Calculated properties

Si(100)-(2×1):H,OH with one of each on every dimer and all OH along the same edge of the row, Cl atom (in Cl4Si2; bonded to Si; one of 4 alike) of the adsorbed product of the step O-H* + O-Si(SiCl3)Cl2* → (O)2Si(SiCl3)Cl* + HCl (earlier: Si2Cl6 binds at O-H and loses Cl as HCl; SiCl3 = trichlorosilyl), coverage = 0.85/nm2 by PBEsol ΔSCF on r2SCAN+rVV10 geometries (remark: not checked against measurements; the surface is metastable, as it has a lower form; the product may have lower forms) => core-level Cl 2p3/2 binding-energy shift (relative to Cl bonded to Si in gaseous Si2Cl6) -1.66 eV